DFT results

With r2SCAN+rVV10, we obtain for Fm-3m Au(100) on Fm-3m SrTe(100), fit 2 a shortest interatomic distance across the interface of 2.93 Å and a dipole potential step across the interface of 1.94 eV.
With r2SCAN+rVV10, we obtain for MoC(101̄1) [P6̄m2] deposited on LuTaO₄(010) [P2/c] a shortest interatomic distance across the interface of 2.12 Å and a dipole potential step across the interface of 0.415 eV.
Calculations on R-3m CaCN2(01-12) on I-42d SiO2(110) with r2SCAN+rVV10 yield a shortest interatomic distance across the interface of 1.75 Å.
Calculations on Y₂Ge₂O₇(001) [P4₃2₁2] deposited on CdTe(100) [F4̄3m] with r2SCAN+rVV10 yield a shortest interatomic distance across the interface of 2.14 Å.
With r2SCAN+rVV10, we obtain for TaN(101̄0) [P6̄m2] deposited on ZnFe₂O₄(100) [Fd3̄m] a shortest interatomic distance across the interface of 1.96 Å and a dipole potential step across the interface of -1.48 eV.
Calculations on I4/mcm Ta5Si3(110) on P21/m In6S7(001) with r2SCAN+rVV10 yield a shortest interatomic distance across the interface of 2.43 Å and a dipole potential step across the interface of -0.618 eV.
Calculations on ScNi₂(100) [Fd3̄m] deposited on ZrGeO₄(001) [I4₁/a] with r2SCAN+rVV10 yield a shortest interatomic distance across the interface of 2.00 Å and a dipole potential step across the interface of -1.30 eV.
Calculations on BaSrTi₂O₆(110) [I4mm] [perovskite (100)] deposited on CaO(100) [Fm3̄m] with r2SCAN+rVV10 yield a shortest interatomic distance across the interface of 1.87 Å.
Calculations on PtCoO₂(112̄0) [R3̄m] deposited on Na₄OI₂(001) [I4/mmm] with r2SCAN+rVV10 yield a shortest interatomic distance across the interface of 2.39 Å and a dipole potential step across the interface of 0.969 eV.
Calculations on TiTc(100) [Pm3̄m] deposited on SrZrO₃(100) [Pm3̄m] with r2SCAN+rVV10 yield a shortest interatomic distance across the interface of 2.09 Å and a dipole potential step across the interface of 1.22 eV.
Calculations on YGa₂(112̄0) [P6/mmm] deposited on Ba₂SnO₄(001) [I4/mmm] with r2SCAN+rVV10 yield a shortest interatomic distance across the interface of 2.16 Å and a dipole potential step across the interface of 2.64 eV.
Calculations on Nb(100) [Im3̄m] deposited on AgScO₂(011̄2) [R3̄m] with r2SCAN+rVV10 yield a shortest interatomic distance across the interface of 2.05 Å and a dipole potential step across the interface of 0.243 eV.
With r2SCAN+rVV10, we obtain for LuMg(100) [Pm3̄m] deposited on LaBO₃(100) [Pnma], coincidence cell 2 a shortest interatomic distance across the interface of 2.12 Å and a dipole potential step across the interface of 1.18 eV.
Calculations on Cu₃Al(001) [Pmmn] deposited on WSe₂(0001) [P6₃/mmc] with r2SCAN+rVV10 yield a shortest interatomic distance across the interface of 2.54 Å and a dipole potential step across the interface of 0.458 eV.
Calculations on Pbcn W2C(101) on Fm-3m PbS(111) with r2SCAN+rVV10 yield a shortest interatomic distance across the interface of 2.33 Å and a dipole potential step across the interface of 0.998 eV.
Calculations on P63/mmc Co(10-10) on Pnma SrCaSi(001) with r2SCAN+rVV10 yield a shortest interatomic distance across the interface of 2.38 Å and a dipole potential step across the interface of 2.55 eV.
Calculations on CuI(110) [F4̄3m] deposited on C(100) [Fd3̄m], coincidence cell 3 with r2SCAN+rVV10 yield a shortest interatomic distance across the interface of 1.92 Å.
With r2SCAN+rVV10, we obtain for Pt(111) [Fm3̄m] deposited on MgPSe₃(0001) [R3̄] a shortest interatomic distance across the interface of 2.32 Å and a dipole potential step across the interface of 0.581 eV.
With r2SCAN+rVV10, we obtain for PdAs₂(100) [Pa3̄] deposited on NiO(100) [Fm3̄m] a shortest interatomic distance across the interface of 2.42 Å and a dipole potential step across the interface of 0.572 eV.
Calculations on Nb₃Sn(100) [Pm3̄n] deposited on CuAlTe₂(001) [I4̄2d] with r2SCAN+rVV10 yield a shortest interatomic distance across the interface of 2.63 Å.
Calculations on Yb(111) [Fm3̄m] deposited on C(111) [Fd3̄m] with r2SCAN+rVV10 yield a shortest interatomic distance across the interface of 2.21 Å.
With r2SCAN+rVV10, we obtain for Ca(111) [Fm3̄m] deposited on K₂PtS₂(011) [Immm] a shortest interatomic distance across the interface of 2.73 Å and a dipole potential step across the interface of 1.31 eV.
Calculations on AuZn(110) [Pm3̄m] deposited on Al₂O₃(100) [C2/m] with r2SCAN+rVV10 yield a shortest interatomic distance across the interface of 2.34 Å and a dipole potential step across the interface of 0.627 eV.
With r2SCAN+rVV10, we obtain for ZnO(0001)B [P6₃mc] deposited on Si(111) [Fd3̄m], coincidence cell 3 a shortest interatomic distance across the interface of 1.71 Å.